DFT results

According to r²SCAN+rVV10 with HSE06 band edges, the cubic GaAs (110)/β-BaCu4S3 (011) heterojunction has a VBO (film relative to the substrate) of 0.415 eV and a CBO (film relative to the substrate) of 0.855 eV. At the r²SCAN+rVV10 level, hexagonal Hf (10-10) on a 4H SiC (10-10) substrate shows a smallest cross-interface atomic separation of 2.26 Å and an interfacial dipole shift of -0.980 eV. At the r²SCAN+rVV10 with HSE06 band edges level, the monoclinic La2Si2O7 (011)/fluorite CaF2 (110) heterojunction shows a VBO (film relative to the substrate) of 2.27 eV and a CBO (film relative to the substrate) of -0.273 eV. At the r²SCAN+rVV10 with HSE06 band edges level, the trigonal CaSb2O6 (10-11)/cubic Ge (111) heterojunction shows a VBO (film relative to the substrate) of -3.83 eV and a CBO (film relative to the substrate) of 0.299 eV.